PBEsol run on SnCd3Hf4O12 (Im-3) finished: theoretical E_g = 3.22 eV
LAK run on FeCo2Ni (P4/mmm) (remark: doubtful: it includes the strain energy of another functional's geometry) finished: E_f = -0.01 eV per atom
PBEsol run on AgAuS (Cmcm) finished: theoretical E_g = 0.39 eV
PBEsol run on ordered Ga0.5Al0.5P0.25As0.75 (P-4m2), +0.5% biaxial strain parallel to (001) finished: average volume per atom = 22.2 Å³/atom